Computed values

- 8H-SiC: GFN1-xTB (tight binding) mean electron effective mass 0.54 electron masses [experimental value: SiC (alpha, wurtzite, P63mc): electron mass = 0.6 m_e (300 K)]
- SnGeSi4N8 (Pm): GFN1-xTB (tight binding) mean electron effective mass 0.99 electron masses
- cubic TiO2 (Fm-3m, cubic): GGA-PBE mean electron effective mass 0.74 electron masses [experimental value: TiO2 (anatase, I41/amd): electron mass = 1 m_e (single crystal)]
- ordered Sn0.5Si0.5C (P6_3mc, hexagonal), under uniaxial strain of +1.5% in the [11-20] direction, other dimensions fixed: GGA-PBEsol mean electron effective mass 0.35 electron masses
- ordered Hf0.5Zr0.5PI, 2D form: GGA-PBEsol (remark: doubtful) mean electron effective mass 0.85 electron masses
- BaMgMoWO8 (I-4): GGA-PBE mean electron effective mass 1.58 electron masses
- WSeTe, sheet: DFT-LDA mean electron effective mass 0.37 electron masses
- MgS3 (P-42_1m, tetragonal): WC mean electron effective mass 0.31 electron masses
- ordered CsIn0.5Al0.5H3 (Fm-3m, cubic): r²SCAN mean electron effective mass 0.53 electron masses
- rock-salt LiCl (Fm-3m, cubic), +2% equibiaxial strain in (001): WC mean electron effective mass 0.46 electron masses
- Zr2TiGeO8 (Cm, monoclinic): DFT-LDA mean electron effective mass 1.96 electron masses
- ScNbO4 (Pmn2_1, orthorhombic), lattice fixed to that of YNbO4: PBE+rVV10L (remark: doubtful) mean electron effective mass 4.21 electron masses
- Ga6AlSb7 (Imm2, orthorhombic): DFT-LDA mean electron effective mass 0.02 electron masses
- CsBiF6 (R-3), +5.4% shear strain between [1-100] and [0001]: GGA-PBE (remark: doubtful: the differences between the cells may be largely numerical noise or rounding) mean electron effective mass 1.32 electron masses
- SiO2 (Pna2_1, orthorhombic), +3% equibiaxial strain in (001): SCAN mean electron effective mass 0.56 electron masses [experimental value: SiO2 (amorphous): electron mass = 0.5 m_e (film, tunnelling effective mass, thermally grown thin oxide, Fowler-Nordheim tunnelling)]
- Ba2ZrPbO6 (I4/m), +1.6% biaxial strain in the (001) plane, other dimensions held: GGA-PBEsol mean electron effective mass 0.37 electron masses